Computed values

a (13-41)-oriented Pt2BP7F24 surface (#160) was studied in r2SCAN+rVV10, where its specific surface energy equals 0.11 J m⁻².
a (10-14)-oriented Si2C3H6 surface (#167) was studied in r²SCAN, where its specific surface energy equals 0.62 J m⁻².
Within r²SCAN, the (001) surface of Ca2BeZn3P4 (P21/m) is found to have a specific surface energy of 0.58 J m⁻².
The (02-21) surface plane of germanium disulphide (GeS2) (#166) was studied in r2SCAN+rVV10 (remark: perhaps lowered by a distortion), where its specific surface energy equals 0.27 J m⁻².
The (111) surface plane of La-Ag-Pb compound LaAgPb2 (#123) was studied in r²SCAN, where its specific surface energy equals 0.65 J m⁻².
Within r²SCAN, the (110) surface plane of Ir2Cu3Ge2 (iridium copper germanide) (#72) is found to have a specific surface energy of 1.27 J m⁻².
Within r²SCAN, the (100) surface of Si3O3N2 (Cmc21) (remark: may be polar) is found to have a specific surface energy of 2.56 J m⁻².
The (11-20) surface plane of Co-Ni-Cu-Ga compound CoNi2CuGa6 (#156) (spin polarisation off) was studied in r²SCAN, where its specific surface energy equals 1.34 J m⁻².